Calculated properties

| Crystal | Space group | Theory | Energy of mixing from GeTe and GeSe in the R3m structure [meV/atom] |
|---|---|---|---|
| Ge2TeSe | Pm | optB88-vdW | 19.27 |